Pt₅Ti₃ (P4/mmm, #123), neutral vacant Pt site (Vac_Pt) (next to 5 Pt and 5 Ti), Pt-rich limit, 32-atom supercell by TM (remark: doubtful: it includes the strain energy of another functional's geometry) -> defect formation enthalpy ΔHf 2.3 eV
MgCa₅ (P4/mmm, #123), neutral vacant Mg site (Vac_Mg), Ca-rich limit, 24-atom supercell by LDA -> defect formation enthalpy ΔHf 0.7 eV
TiNb₂HfO₈ (Pmm2, #25), neutral vacant Nb site (Vac_Nb) (site 1 of 2), 24-atom cell, chemical potentials of the pure elements by r2SCAN -> defect formation enthalpy ΔHf 4.6 eV
double perovskite CoCa₂TeO₆, neutral vacant O site (Vac_O) (site 3 of 3), 40-atom cell, chemical potentials of the pure elements by r²SCAN+rVV10 (remark: doubtful: the cell isn't fully relaxed) -> defect formation enthalpy ΔHf 3.6 eV
Ba5RhAu2 (Pbam), neutral Ba vacancy (next to 2 Rh), 32-atom cell, from the pure elements by r2SCAN -> defect formation enthalpy ΔHf 1.5 eV
Th2Zn17-type Co₁₇Y₂, neutral vacant Co site (Vac_Co) (10-fold site), Co-rich limit, 38-atom supercell by PBEsol -> defect formation enthalpy ΔHf 1.6 eV
Pt5S4Se5Te (P3m1), neutral S-on-Se antisite (site 4 of 5), 45-atom cell, from the pure elements by r²SCAN+D3(BJ) -> defect formation enthalpy ΔHf -0.1 eV
In5GaP5Sb (Pmm2), neutral P vacancy (site 4 of 5), 24-atom cell, from the pure elements by PBEsol -> defect formation enthalpy ΔHf 2.5 eV
KCrS2 (R3m), neutral K interstitial, 28-atom cell, from the pure elements by HSE06 (remark: doubtful: it includes the strain energy of another functional's geometry) -> defect formation enthalpy ΔHf 3.0 eV
BiSb₂Te₄ (R3̄m, #166), neutral vacant Te site (Vac_Te) (6-fold site), 28-atom cell, chemical potentials of the pure elements by r2SCAN (remark: doubtful: it includes the strain energy of another functional's geometry) -> defect formation enthalpy ΔHf -0.4 eV
ordered GaP₀.₁₂₅As₀.₈₇₅ (Cmm2, #35), neutral As antisite on the Ga site (As_Ga) (site 4 of 4), 32-atom cell, chemical potentials of the pure elements by WC (remark: doubtful: it includes the strain energy of another functional's geometry) -> defect formation enthalpy ΔHf 2.1 eV
Sn₃Zr₅S (P6₃/mcm, #193), neutral vacant Sn site (Vac_Sn), 36-atom cell, chemical potentials of the pure elements by PBEsol -> defect formation enthalpy ΔHf 3.9 eV